Calculated properties

Formula & Space group & System & Theory & Remark & Bulk elastic modulus [GPa] & expt. \\
\hline
bcc Ta & - & - & DFT-PBE & - & 195 & bulk modulus 200 GPa (298 K, isothermal) \\
MnVNP & Cc & - & MACE-MPA-0 (machine-learned potential) & - & 126 & - \\
BaLaAlO₄ & I4mm & - & SevenNet-0 (machine-learned potential) & - & 121 & - \\
FePtPdNi & Pmmm & - & PET-OMat-S (machine-learned potential) & - & 141 & - \\
Cd2AsBr & R3m & - & PET-OMat-S+D3(BJ) (machine-learned potential) & doubtful: the cell is unstable against strain in DFT & 28 & - \\
Ge2HfZrO6 & R3m & - & SevenNet-0 (machine-learned potential) & - & 95 & - \\
ordered InTe₀.₂₅Se₀.₅S₀.₂₅ & R3m & - & MACE-MPA-0+D3(BJ) (machine-learned potential) & - & 23 & - \\
Ni₂AuSn & Fm3̄m & - & DFT-PBEsol & - & 173 & - \\
ordered In₀.₂₅Ga₀.₇₅Se₀.₂₅S₀.₇₅ & P3m1 & - & PET-OMAD-S+D3(BJ) (machine-learned potential) & - & 40 & - \\
chalcopyrite AgGaSe₂ & - & - & DFT (r2SCAN) & - & 58 & bulk modulus 59.8 GPa (chalcopyrite) \\
TaZrN₂ & P6̄m2 & - & DFT-PBEsol & - & 309 & - \\
ordered Ga₀.₅Al₀.₅As₀.₅Sb₀.₅ & P3m1 & - & PET-MAD-S 1.6 (machine-learned potential) & - & 56 & - \\
LiBiGe₂O₆ & P4/mmm & - & DFT-PBE & - & 172 & - \\
wurtzite InP & P63mc & - & DFT-PBE & - & 60 & InP (zincblende, F-43m): bulk modulus 71.1 GPa (single crystal, 300 K, from measured elastic constants, ultrasonic wave velocities) \\
HfTiV2Si4 & Pm & - & PET-OMat-S (machine-learned potential) & - & 155 & - \\
Al3As2Sb & P3m1 & - & DFT-PBEsol & - & 64 & - \\
Li₆CSe & P6̄m2 & - & MACE-MPA-0 (machine-learned potential) & - & 41 & - \\
AgNaO & P4/mmm & - & DFT-PBEsol & - & 63 & - \\
CdHgZnS₃ & Imm2 & - & DFT-PBEsol & - & 66 & - \\
VMoC₂ & P4/mmm & - & MACE-MPA-0 (machine-learned potential) & - & 350 & - \\
Ag3Na5O4 & I4/mmm & - & MACE-MPA-0 (machine-learned potential) & - & 41 & - \\
NbRuCoAl & P4mm & - & DFT-PBEsol & - & 217 & - \\
CsLaSi4 & Pmmm & - & PET-OMat-S (machine-learned potential) & - & 35 & - \\
BaTiO₃ & Pm3̄m & in the unit cell of BaSnO₃ & MACE-MPA-0 (machine-learned potential) & - & 98 & unstrained BaTiO3 (cubic perovskite, Pm-3m): bulk modulus 200 GPa \\
stishovite (SiO₂) & - & under 5 GPa & DFT-PBEsol & - & 319 & SiO2 (stishovite, P42/mnm) at ambient pressure: bulk modulus 316 GPa \\
ordered InSe₀.₂₅S₀.₇₅ & P3m1 & - & PBE+D3(BJ) & - & 29 & - \\
ordered In₀.₅Ga₀.₅N & Cm & - & DFT-PBEsol & - & 157 & - \\
ordered Sc₀.₇₅In₀.₂₅N & Pm3̄m & - & PET-MAD-S 1.6 (machine-learned potential) & - & 197 & - \\
Si₅CGe₄ & Imm2 & - & MACE-MPA-0 (machine-learned potential) & - & 71 & - \\
antifluorite Mg₂Pb & - & - & CHGNet 0.3.0 (machine-learned potential) & - & 30 & bulk modulus 38.6 GPa \\
ordered LuSc₀.₅In₀.₅N₂ & I4̄m2 & - & PET-MAD-S 1.6+D3(BJ) (machine-learned potential) & - & 182 & - \\
Zn5S4Te & R3m & - & PET-OMAD-S+D3(BJ) (machine-learned potential) & - & 72 & - \\